Simulation summary

According to HISS, an O vacancy with added NH near the interface of orthorhombic HfO2(100) on amorphous SiO2 (0.3 Å beyond interface 1, inside orthorhombic HfO2) (remark: one site in one model; a metastable level in HSE06; the same calculation in HSE06 missed its lab check) has a CTL (+1/0) relative to the o-HfO2 VBM of 1.62 eV. According to r2SCAN, a Zn atom (bonded to 5 O; 2.50 Å from the defect) at interstitial H (charge -1; as a hydroxyl; nearest metals In at 2.5 Å, In at 2.5 Å, Zn at 2.5 Å, In at 2.6 Å and In at 2.7 Å) in non-crystalline In–Ga–Zn oxide with [In]:[Ga]:[Zn] = 5:1:3 (remark: not checked against measurements; a learned potential made the glass; it may ionize in a larger cell; metals trap two of the electrons, and in HSE06 such forms are almost never as stable as charge +1; includes a lasting rearrangement of the glass; without the cell's charged background, about 0.2 eV higher per unit of positive charge; with the core hole its sign may differ) has a ΔEB(Zn 1s, initial state) with respect to the pristine-film Zn average of 0.02 eV and an initial-state chemical shift of the Zn 1s XPS binding energy from the same atom's defect-free value of 0.01 eV. According to G0W0@ωB97X-D3(BJ)//ωB97X-D3(BJ), gaseous Te(SiH3)2 (name: bis(silyl)tellurium) (remark: not checked against measurements) has a binding energy of occupied level 2 counted down from the HOMO, degenerate levels counted once of 10.3 eV, a binding energy of occupied level 3 counted down from the HOMO, degenerate levels counted once of 10.8 eV, a binding energy of occupied level 4 counted down from the HOMO, degenerate levels counted once of 12.7 eV, a binding energy of occupied level 5 counted down from the HOMO, degenerate levels counted once of 13.2 eV, a binding energy of occupied level 6 counted down from the HOMO, degenerate levels counted once of 17.1 eV and a binding energy of occupied level 7 counted down from the HOMO, degenerate levels counted once of 18.1 eV. At the r2SCAN ΔSCF on HSE06 geometries level, an O atom (bonded to 2 Si at 1.63 to 1.64 Å with an angle of 142°; 3.8 Å from the defect's centre; 2.0 Å into the amorphous SiO2 from the SiO2/HfO2 interface nearest the channel's lower face) at a Si dangling bond (backed by two Si and one O) with added OH (charge 0; 0.7 Å into the amorphous SiO2 from the Si/SiO2 interface at the channel's lower face) in a stack of Si(001)-supported HfO2/SiO2 containing La dopants (remark: atoms' shifts narrowly missed their lab check; one small model of the interface) shows an EB(O 1s, with defect) − EB(O 1s, same atom without defect) of 0.09 eV. At the LDA level, Ba/W co-substituted Pca2₁ ZrO2 (Ba on 3.12% of cation sites, W on 3.12% of cation sites) (zero stress, single Zr30BaWO64 SQS, homogeneous polarization switching via Pbcm, O ions crossing the cation planes) (remark: not checked against measurements) shows a ferroelectric switching energy barrier of 118.7 meV per formula unit, an E_reversed − E_initial (dopants fixed in place) of -0.6 meV per formula unit and a c-axis spontaneous polarization, half the polarization change on switching of 66.0 μC/cm2. At the HSE06 ΔSCF on r2SCAN+rVV10 geometries level, a C atom (bonded to 3 H and C; one of 2 alike) of intact adsorbed Ru(EtCp)2 on clean Cu2O(111) (adsorbate coverage of 0.81 per nm²) (remark: its lab check passed, but had no case like this; another termination may be more stable; the surface is metastable, as it has a lower form) shows a C 1s BE (vs. E_vac of the adsorbate-free surface, one-point calibration to experiment) of 290.05 eV. At the HSE06 on r2SCAN geometries level, an O atom (bonded to 1 In, 1 Ga and 1 Zn at 1.88 to 2.04 Å) in non-crystalline In–Ga–Zn oxide with [In]:[Ga]:[Zn] = 1:4:1 (melt-quench model no. 8, without defects) (remark: such values missed their lab check; a learned potential made the glass) shows a NQCC C_Q for ¹⁷O of 5.42 MHz. According to r2SCAN on HSE06 geometries, the Pt(Si)-S(Si) complex in Si (charge 0, spin 1, about C3v symmetry, nucleus: S with 3 Si at 2.32 Å and 1 Pt at 2.42 Å, part of the defect, 2.42 Å from the atom with the most spin) (remark: the ground state is unsure; sensitive to the k-mesh) has a CQ(³³S) of 16.2 MHz and a local spin population from Voronoi analysis of 0.043 electrons. According to optB86b-vdW on r2SCAN geometries, Na migration by the vacancy mechanism in IrO2 [P42/mnm] (on Ir's site, paired with a vacancy of Ir) (remark: not checked against measurements; a structure wasn't relaxed in its final electronic state) has a vacancy–solute binding energy, positive for attraction of 0.04 eV. According to HSE06 ΔSCF on r2SCAN geometries, a Ga atom (neighbours O at 1.87, 2.00, 2.05 and 2.06 Å; H at 1.52 Å; nearest metal Ga at 3.03 Å; 1.52 Å from the defect) at an O vacancy with one H 2.5 Å away (charge -1; as H on metal; the missing O was bonded to 3 Ga; the metals nearest to the vacant site are Ga at 1.1 Å, Ga at 1.6 Å, Ga at 2.5 Å, Ga at 3.1 Å and Ga at 3.4 Å) in amorphous Ga2O3 (remark: not checked against measurements; a learned potential made the glass; metals trap two of the electrons; without the cell's charged background, about 0.2 eV higher per unit of positive charge) has a Ga 2p XPS binding energy shift vs. the mean over Ga atoms in the defect-free film of -0.57 eV. At the r2SCAN level, an In atom (bonded to 6 O; 3.72 Å from the defect) at an O vacancy (charge 0; the missing O was bonded to 4 In; nearest metals In at 1.7 Å, In at 2.2 Å, In at 2.4 Å, In at 2.8 Å and In at 3.3 Å) in amorphous InGaO_x (In/Ga = 3/1) (remark: not checked against measurements; a learned potential made the glass; it may ionize in a larger cell; with the core hole its sign may differ) shows a ΔEB(In 1s, initial state) with respect to the pristine-film In average of -0.02 eV and an initial-state chemical shift of the In 1s XPS binding energy from the same atom's defect-free value of 0.06 eV. At the BEEF-vdW on rev-vdW-DF2 geometries level, an ordered monolayer of the phosphonic acid C8H19O3P (R-PO(OH)2 → RPO3H* + ½ H2, R = octyl) on clean RuAl(110) surface (remark: this kind of calculation missed its lab check; r2SCAN+rVV10's magnetism here may be an artefact) shows an optimal packing density in terms of energy per molecule, comparing 3.19 and 3.99 of 3.19 molecules/nm². According to r2SCAN+rVV10, the band of the bend of OH bonded to two Al and Hf (the higher in wavenumber of 2 such; 2 modes per cell) at the reacting site before the step O-H* + O-Hf(OH)3* → (O)2Hf(OH)2* + H2O (earlier: HfCl4 binds at O-H and loses Cl as HCl, then H2O replaces the grafted group's Cl with OH, releasing HCl (three times)) on (0001)-oriented α-Al2O3 with a hydroxylated surface (15.3 bridging OH sites/nm²) (cell covering 1.4 square nanometres) (remark: not checked against measurements) has an IR intensity per cell with the field normal to the surface of 80 km/mol. At the DD-RSH-CAM level, N(S) in stibnite (Sb2S3) (Wyckoff position 4c, coordinated by 3 Sb at an average distance of 2.75 Å) (remark: this charge state isn't settled) shows a N–S nearest-neighbour bond length for charge +5 of 1.50 angstrom, a N displacement from the ideal lattice site, charge state +5 of 0.59 angstrom, a N–S nearest-neighbour bond length for charge +4 of 1.51 angstrom, a N displacement from the ideal lattice site, charge state +4 of 0.45 angstrom, a N–S nearest-neighbour bond length for charge +3 of 1.61 angstrom and a N displacement from the ideal lattice site, charge state +3 of 0.32 angstrom. According to r2SCAN, an O atom (bonded to 4 Zn; 3.17 Å from the defect) at an O vacancy (charge +2; the missing O was bonded to 4 Zn; nearest metals Zn at 2.3 Å, Zn at 2.4 Å, Zn at 2.6 Å, Zn at 3.3 Å and Zn at 3.4 Å) in amorphous GaZnO_x (Ga/Zn = 1/5) (remark: not checked against measurements; a learned potential made the glass; without the cell's charged background, about 0.2 eV higher per unit of positive charge; with the core hole its sign may differ) has a ΔEB(O 1s, initial state) with respect to the pristine-film O average of 0.68 eV and an initial-state chemical shift of the O 1s XPS binding energy from the same atom's defect-free value of 0.54 eV. At the harmonic transition-state theory on RPBE//rev-vdW-DF2 level, the reaction Sc(acac)3* + H* → Sc(acac)2* + Hacac* on Sc/Si-terminated ScSi(010) (axes c < a < b) (Hacac: acetylacetone (enol), acac: acetylacetonate) shows a log10(kf/s⁻¹) at 200 °C, per site at unit coverages of -16.5, a log10(kf/s⁻¹) at 300 °C, per site at unit coverages of -11.3, a log10(kf/s⁻¹) at 400 °C, per site at unit coverages of -7.6 and a common logarithm of the rate constant of the back reaction in s⁻¹ per site, at 300 °C and unit coverages of -8.6.